rVV10 predicts that monoclinic C4H11NO2 [No. 14] (under 1.5 GPa) (remark: without LO-TO splitting) has a highest phonon wavenumber at q = 0 (without LO–TO splitting) of 3381 cm⁻¹.
PBEsol predicts that M-Nb2O5 [No. 139] (-2% uniaxial deformation along [110]) (remark: without LO-TO splitting) has a highest phonon wavenumber at q = 0 (without LO–TO splitting) of 1019 cm⁻¹. In experiments on unstrained Nb2O5 (H, P2/m), the highest zone-centre phonon is 995 cm⁻¹ (298 K).
PET-OMat-S (machine-learned potential) gives orthorhombic FeCo7 [No. 65] (remark: without LO-TO splitting) a highest phonon wavenumber at q = 0 (without LO–TO splitting) of 262 cm⁻¹.
PBEsol gives CsRbPdC2 [P3m1] (remark: without LO-TO splitting) a highest phonon wavenumber at q = 0 (without LO–TO splitting) of 1826 cm⁻¹.